First-principles data

Q: What does GGA-PBEsol give for Zr_Ti (site 2 of 3) in TaTi₃Si₄ in #47 (16.7% Zr)?
A: The D(E) averaged from about 0.4 eV below to about 0.4 eV above EF is 0.569 states/eV per atom.

Task: estimate the PW91 result for ScInGaN₃ in #156 (remark: doubtful: it includes the strain energy of another functional's geometry).
Answer: ΔHf -0.69 eV/atom